Calculated properties

## C15 HoAl2, element: Al
r²SCAN, harmonic results
root-mean-square displacement of Al along one axis at 298 K by r2SCAN: 0.08 Å